With r2SCAN+rVV10, we obtain for As1 La5 S4 (space group No. 139) a DOS(E_F) of 0.46 per eV per atom.